Simulation summary

compound & space group & system & functional & remark & result \\
\hline
Sn atom inserted into amorphous SiO2 & - & charge +1, Fermi level at mid-gap, mean over cells' lowest sites & HSE06 on r2SCAN geometries & not checked against measurements; a learned potential made the glass & solution energy relative to a free Sn atom -1.07 eV \\
hydrogenated a-SiC containing 42 atom % H (Si40C44H60 supercell) & - & reaction Si-C + H2 → Si-H + H-C of one molecule with one Si-C bond, at one 1.88 Å bond picked as typical, with the attacked Si bonded to 1 H and 3 C, and the leaving C to 2 H and 2 Si at angles of 108°, 111° and 112° to the bond & r2SCAN on r2SCAN+rVV10 geometries & the same calculation in r2SCAN+rVV10 missed its lab check on reaction energies; the glass is a bond-switching model & overall reaction energy from the free gas molecule and guest-free glass to the product (negative if downhill) 0.33 eV \\
2×1-reconstructed clean Si(001) & - & reaction SiH3Cl(g) → SiH2Cl* + H* (dissociative adsorption) at neighbouring atoms of two dimers in one row (bare Si and bare Si), 2.36 nm² cell & transition-state theory on HSE06-D3(BJ)//r2SCAN+rVV10 & r2SCAN+rVV10 missed its lab check on barriers; the path was followed in a higher electronic state & log10 of the rate constant in s⁻¹ from the adsorbed state at 800 °C 10.9; log10 of the rate constant in s⁻¹ from the adsorbed state at 1000 °C 11.1 \\
a single W adatom on W(110) with Pd in a quarter of its top layer & - & - & PBEsol & the same calculation in r2SCAN+rVV10 missed its lab check on metal adatoms; the added element's arrangement is assumed & adatom binding energy relative to the free atom (negative = bound) -7.541 eV \\
AuTe2Cl & Cmcm & r2SCAN structure, axes a < c < b & LAK + Boltzmann transport with a constant mean free path & the same calculation in r2SCAN missed its lab check; without dispersion, so weakly bound layers or chains may lie too far apart; its Fermi surface is small, so slight doping could change this greatly; a component's sign depends on the scattering that is assumed; so anisotropic that a polycrystal's value can lie far from the mean; numerically unsure, as it hardly conducts in one direction & low-field ordinary Hall constant at 295 K for a field applied along the a direction (positive if hole-like) -797 ×10⁻¹⁰ m³/C; ordinary Hall coefficient for B ∥ b and ωcτ ≪ 1 at 295 K (RH < 0 for electrons) 101 ×10⁻¹⁰ m³/C; ordinary Hall coefficient R0 in the low-field limit (T = 295 K, H ∥ c, negative for electrons) 71.4 ×10⁻¹⁰ m³/C; orientationally averaged weak-field ordinary Hall coefficient at 295 K -208 ×10⁻¹⁰ m³/C \\
BPSG (Si28B6P4O75 model, Si:B:P = 14:3:2) & - & reaction B-O + HCl → B-Cl + H-O of one molecule with one B-O bond, at one 1.36 Å bond picked as typical, with the attacked B bonded to 3 O, and the leaving O to 1 B and 1 Si at an angle of 137° to the bond, with the molecule beside it, before it reacts & r2SCAN+rVV10 & the glass is a bond-switching model & distance of the departing oxygen atom from the attacked boron atom 1.35 Å; distance between the attacked B and the Cl of the molecule 3.60 Å; distance between the Cl of the molecule and the transferred H 1.30 Å; interatomic distance between the departing O and the migrating H 3.56 Å \\
4H-carborundum & - & H_i-N_C associate, 4H polytype, charge 0, on the C site with 4 Si at 1.89 Å, atom: C with 4 Si at 1.89 to 1.90 Å, 3.1 Å from the defect & PBEsol ΔSCF on r2SCAN geometries & such values missed their lab check & C 1s BE shift referenced to the same crystallographic site in the pristine host 0.16 eV; C 1s XPS chemical shift vs. the mean of all carbon sites in the defect-free crystal 0.14 eV \\
reaction TaCp(CO)2* → TaCp(CO)* + CO* on Si-terminated TaSi2(10-12) & - & - & harmonic transition-state theory on optB88-vdW//rev-vdW-DF2 & the same calculation in rev-vdW-DF2 missed its lab check on barriers; the surface itself rearranges; the barrier may be too low, as DFT didn't follow the whole path & log10 kf(200 °C) in s⁻¹ 7.2; log10 kf(300 °C) in s⁻¹ 8.3; log10 kf(400 °C) in s⁻¹ 9.1; log10 of the reverse rate constant in s⁻¹ at 300 °C, per site at unit coverages 3.8 \\
gas-phase dissociative ionization e⁻ + SiMeCl3 → SiCl3 + CH3⁺ + 2 e⁻ & - & - & CCSD(T)//ωB97X-D3(BJ) & not checked against measurements & thermochemical reaction threshold ΔE(0 K) 13.83 eV \\
non-crystalline In–Ga–Zn oxide with [In]:[Ga]:[Zn] = 5:1:3 & - & O atom (bonded to 2 In and 2 Zn; to 3 In and 2 Zn without the defect; 2.70 Å from the defect) at an O vacancy holding two H (charge 0; as two H on metals; the missing O was bonded to 3 In and 1 Zn; nearest metals In at 2.0 Å, In at 2.5 Å, Zn at 2.5 Å, In at 2.7 Å and In at 2.8 Å) & HSE06 on r2SCAN geometries & such values missed their lab check; a learned potential made the glass; includes a lasting rearrangement of the glass; the sign means little, as η is near 1 & C_Q(¹⁷O) 2.68 MHz \\
m-hafnium dioxide & - & Fe_i, charge +1, spin 3/2, about Ci symmetry, nucleus: Hf with 7 O at 2.04 to 2.24 Å, 3.8 Å from the atom with the most spin, mean of 2 alike & DD-PBE0 on HSE06 geometries & hardly checked against measurements for such a metal; the isotropic part lacks core polarization & ¹⁷⁷Hf isotropic hyperfine parameter a_iso 1.84 MHz; b(¹⁷⁷Hf) in A∥ = a + 2b 0.20 MHz \\
Zr7As4 & C2/m, #12 & r2SCAN structure, axes b < c < a & r2SCAN + Boltzmann transport with a constant mean free path & this method missed its lab check; a component's sign depends on the scattering that is assumed; the bands' parts of the mean Hall coefficient nearly cancel, so unequal scattering could change even its sign; so anisotropic that a polycrystal's value can lie far from the mean & orientationally averaged weak-field ordinary Hall coefficient at 295 K 1.45 ×10⁻¹⁰ m³/C \\